DFT results

amorphous InGaZnO4, O atom (bonded to 2 In, 1 Ga and 1 Zn at 1.88 to 2.41 Å), defect-free, quenched sample 6; r2SCAN with semicore states (remark: such values missed their lab check; a learned potential made the glass); C_Q(¹⁷O) 3.39 MHz